Computed values

Within DFT-PBEsol, Ta diffusion along the coincidence interface of Ir(111) with Ti-terminated TiN(111) (matched at 16:13 surface cells, rotated by 13.9°, TiN strained by 0.8% and 0.8%) (remark: the same calculation in r2SCAN missed its lab check; an idealized interface; metastable, as the host can rebuild around the defect) is found to have an energy of the Ta–vacancy complex on Ir sites above the most stable Ta configuration there of 1.22 eV.